Computed values

Ti2ZrVGe2 (space group P-4m2), -1.5% biaxial strain in the (001) plane, other dimensions held by PBEsol => lowest q = 0 optical phonon frequency ν_opt (minus sign if imaginary) 111.5 cm^-1
CsPbIrH6 (space group P3m1) by r2SCAN => lowest q = 0 optical phonon frequency ν_opt (minus sign if imaginary) 51.08 cm^-1, mean high-frequency relative permittivity 4.588, n_avg (long-wavelength limit, mean over directions) 2.142, extraordinary minus ordinary refractive index -0.444
Al1 Bi1 Nb6 (space group Pm-3) by HSE06 => lowest q = 0 optical phonon frequency ν_opt (minus sign if imaginary) -86.46 cm^-1
F6 Mg1 Pd1 (space group R-3) by r2SCAN => lowest q = 0 optical phonon frequency ν_opt (minus sign if imaginary) 145.8 cm^-1, directionally averaged lattice thermal conductivity κ_L at 300 K 10.32 W/(m·K), κ_L (⊥ c, 300 K) 8.964 W/(m·K), c-axis κ_lat at 300 K 13.04 W/(m·K), average κ_L at 300 K (isotopically pure) 10.40 W/(m·K)
N1 O1 Sb1 (space group P3₂) by PBEsol => lowest q = 0 optical phonon frequency ν_opt (minus sign if imaginary) 105.2 cm^-1
Ge1 Ta2 (space group I4/mmm) by SOGGA => lowest q = 0 optical phonon frequency ν_opt (minus sign if imaginary) 166.7 cm^-1
ordered ZrIn₀.₅Al₀.₅ (space group P4/mmm), -0.5% biaxial strain in the (100) plane by HSE06 => lowest q = 0 optical phonon frequency ν_opt (minus sign if imaginary) 102.7 cm^-1
Cu2 Rh1 (space group C2/m) by r2SCAN => lowest q = 0 optical phonon frequency ν_opt (minus sign if imaginary) 107.7 cm^-1